SiO2(101) (α-cristobalite, single SiOH: 4.9 nm⁻²), surface O atom (bonded to Si, and to Si of the adsorbate; level with the adsorbate-free surface's top heavy atom) beside the adsorbed product of the step O-H* + SiMe3(NC4H8) → O-SiMe2(NC4H8)* + CH4, θ = 0.61 nm⁻²
functional: r²SCAN on r²SCAN+rVV10 geometries
remark: the product may have lower forms
ground-state Bader charge of O: -1.63 e
Bader charge on O in the core-hole state, including the charge of the hole: -0.91 e

monoclinic HfO2 (P21/c), substitutional C on the O site neighboring substitutional S on the O site (C_O–S_O), charge state 0, at two O sites coordinated by 3 Hf at 2.04–2.14 Å and 4 Hf at 2.14–2.25 Å, respectively
functional: r2SCAN
O Bader charge (one atom, 2.9 Å from the defect center): -1.34 e
Hf Bader charge (one atom, 2.9 Å from the defect center): 2.53 e
O Bader charge (mean of 2 atoms, 3.3 Å from defect centre): -1.30 e
O Bader charge (one atom, 3.6 Å from the defect center): -1.34 e
O Bader charge (one atom, 3.7 Å from the defect center): -1.31 e
O Bader charge (one atom, 3.8 Å from the defect center): -1.30 e